Task: estimate the DFT-r2SCAN result for In₃GaN₄ (indium gallium nitride) in Cm, no. 8.
Answer: average electronic dielectric constant 8.22